DFT-r2SCAN run on Sr2ZnS3 (Pnma) finished: mean onsite force constant of the strontium atoms = 75 N/m, mean onsite force constant of the zinc atoms = 102 N/m, mean onsite force constant of the sulfur atoms = 98 N/m
DFT-r2SCAN run on BaSrSn (Pnma) finished: mean onsite force constant of the barium atoms = 36 N/m, mean onsite force constant of the strontium atoms = 54 N/m, mean onsite force constant of the tin atoms = 53 N/m
DFT-r2SCAN run on Ga2GeS (I-42d) finished: mean onsite force constant of the gallium atoms = 136 N/m, mean onsite force constant of the germanium atoms = 193 N/m, mean onsite force constant of the sulfur atoms = 115 N/m
r²SCAN+rVV10 run on CrTeSe4 (P2/m) finished: mean onsite force constant of the chromium atoms = 159 N/m, mean onsite force constant of the tellurium atoms = 143 N/m, mean onsite force constant of the selenium atoms = 97 N/m